Calculated properties

compound & symmetry & case & functional & remark & surface energy γ [J m⁻²] \\
\hline
Cd₂AsCl(11-20) surface & P3m1, trigonal & 6.6-Å-thick slab & r2SCAN meta-GGA & doubtful: it includes the strain energy of another functional's geometry & 0.22 \\